Calculated properties

| formula | symmetry | functional | volume [Å3/atom] |
|---|---|---|---|
| Li5Sr3CuSi3O12 | P21 | r2SCAN meta-GGA | 11.3 |